Calculated properties

Calculations on the (112) surface of V9InSn2 (P42/mmc) with r²SCAN yield a surface energy of 2.13 J/m2.

Calculations on a (211)-oriented C3MnTh2Y surface (P4/mmm) with r²SCAN yield a surface energy of 1.22 J/m2.